The reaction Mn* + en(g) → Mn(en)* (en = ethylenediamine) at a top Mn atom (originally bonded to 5 Cl) on MnCl2(10-14) (1.58 nm² cell) was studied in RPBE//r2SCAN+rVV10 (remark: not checked against measurements), where its ΔE of ligand uptake equals -0.78 eV.